Simulation summary

Task: estimate the PBEsol result for Bi3 Mn4 (space group C2/m, no. 12).
Answer: average first-shell bond length around the Bi site 2.825 angstrom

Task: estimate the r²SCAN result for Ag1 Au3 Bi2 In3 (space group C2221, no. 20) (remark: doubtful: the result may have an error that comes from the set-up or the analysis).
Answer: average first-shell bond length around the Bi site 3.122 angstrom